DFT results

formula, space group, system, method, calculated band gap [eV]
Fe2CoGe (iron cobalt germanide), C2/m, -, HSE06, 0.0
PtAg3 intermetallic, Pm-3m, -, HISS, 0.0
Ba5Sb4O15, P-3m1, -, N12-SX, 1.1
LaAu2Zn3, P6/mmm, on the lattice of LaRh2Zn3, r2SCAN+SOC, 0.0